First-principles data

We ran rev-vdW-DF2 on the reaction HCO* → CH* + O* on Si-terminated HfSi(210) (axes b < c < a) and found that its TS C···O distance (bond cleavage) is 1.83 Å, its imaginary frequency of the transition state (magnitude, rigid slab) is 577 1/cm, its net Bader charge of the adsorbate at the transition state is -2.07 e and its ZPE(TS) − ZPE(reactant state) is -0.04 eV. When breakdown of CH₂OH already adsorbed on Co/Si-terminated CoSi₂(110) into CH₂* and OH* is calculated with rev-vdW-DF2, the TS C···O distance (bond cleavage) is 1.92 Å, the imaginary frequency of the transition state (magnitude, rigid slab) is 434 1/cm, the net Bader charge of the adsorbate at the transition state is -1.10 e and the ZPE(TS) − ZPE(reactant state) is -0.08 eV. When the reaction HCOOH* → HCO* + OH* on Mo(110) precovered with 2.3 (EtCp) per nm² (1.75 nm² cell) is calculated with rev-vdW-DF2, the TS C···O distance (bond cleavage) is 1.88 Å, the imaginary frequency of the transition state (magnitude, rigid slab) is 349 1/cm, the net Bader charge of the adsorbate at the transition state is -1.28 e and the ZPE(TS) − ZPE(reactant state) is -0.07 eV. We ran rev-vdW-DF2 on the reaction CC(O)CHC(CF2)O* → CCCHC(CF2)O* + O* on Al/Cu-terminated θ-CuAl2(101) and found that its TS C···O distance (bond cleavage) is 1.97 Å, its imaginary frequency of the transition state (magnitude, rigid slab) is 373 1/cm, its net Bader charge of the adsorbate at the transition state is -3.88 e and its ZPE(TS) − ZPE(reactant state) is -0.05 eV. When CCO(ads) → C2(ads) + O(ads) on the Rh(100) surface is calculated with rev-vdW-DF2, the TS C···O distance (bond cleavage) is 1.90 Å, the imaginary frequency of the transition state (magnitude, rigid slab) is 447 1/cm, the net Bader charge of the adsorbate at the transition state is -1.08 e and the ZPE(TS) − ZPE(reactant state) is -0.10 eV.